We ran DFT (r2SCAN) on an O atom (bonded to 1 In, 1 Ga and 1 Zn; 3.88 Å from the defect) at an O vacancy (charge +2; the missing O was bonded to 3 In; nearest metals In at 2.5 Å, In at 2.6 Å, In at 3.0 Å, Zn at 3.2 Å and Zn at 3.4 Å) in amorphous mixed oxide of indium, gallium and zinc in the atomic proportions 3:1:2 (remark: not checked against measurements; a learned potential made the glass; without the cell's charged background, about 0.2 eV higher per unit of positive charge; with the core hole its sign may differ) and found that its initial-state O 1s binding energy relative to the average for oxygen in the defect-free film is 0.02 eV and its O 1s binding energy shift without final-state effects, relative to the same atom in the absence of the defect is -0.19 eV.
When an O atom (bonded to 3 In and 1 Zn; 3.96 Å from the defect) at an O vacancy (charge +2; the missing O was bonded to 3 In and 1 Zn; nearest metals In at 2.3 Å, In at 2.5 Å, In at 2.6 Å, In at 2.8 Å and Zn at 2.9 Å) in amorphous In-Zn mixed oxide with a molar In-to-Zn ratio of 2:1 is calculated with DFT (r2SCAN) (remark: not checked against measurements; a learned potential made the glass; includes a lasting rearrangement of the glass; without the cell's charged background, about 0.2 eV higher per unit of positive charge; with the core hole its sign may differ), the initial-state O 1s binding energy relative to the average for oxygen in the defect-free film is -0.21 eV and the O 1s binding energy shift without final-state effects, relative to the same atom in the absence of the defect is -0.18 eV.
When an O atom (bonded to 3 In and 1 Zn; 2.97 Å from the defect) at an O vacancy holding two H (charge +2; as one H on metal and a hydroxyl; the missing O was bonded to 2 In and 1 Ga; nearest metals Ga at 1.7 Å, In at 2.3 Å, In at 2.9 Å, In at 3.3 Å and Zn at 3.4 Å) in amorphous mixed oxide of indium, gallium and zinc in the atomic proportions 3:1:1 is calculated with DFT (r2SCAN) (remark: not checked against measurements; a learned potential made the glass; includes a lasting rearrangement of the glass; without the cell's charged background, about 0.2 eV higher per unit of positive charge; with the core hole its sign may differ), the initial-state O 1s binding energy relative to the average for oxygen in the defect-free film is 0.26 eV and the O 1s binding energy shift without final-state effects, relative to the same atom in the absence of the defect is 0.31 eV.
When an O atom (bonded to 1 In and 2 Ga; 2.88 Å from the defect) at an O vacancy holding two H (charge 0; as two H on metals; the missing O was bonded to 1 In and 2 Ga; nearest metals Ga at 2.0 Å, In at 2.1 Å, Ga at 2.5 Å, In at 3.0 Å and Ga at 3.4 Å) in amorphous mixed oxide of indium, gallium and zinc in the atomic proportions 2:3:1 is calculated with DFT (r2SCAN) (remark: not checked against measurements; a learned potential made the glass; with the core hole its sign may differ), the initial-state O 1s binding energy relative to the average for oxygen in the defect-free film is 0.13 eV and the O 1s binding energy shift without final-state effects, relative to the same atom in the absence of the defect is 0.03 eV.